First-principles data

Crystal  Case  Functional  Remark  Minimum formation energy among the sites for charge 0 [eV]
an O vacancy in amorphous InGaZnO4 (cooled at 3 K/ps)  168-atom sample no. 1, Fermi level at the conduction band minimum, against ½O2  DD-PBE0  a learned potential made the glass; not checked against measurements  2.71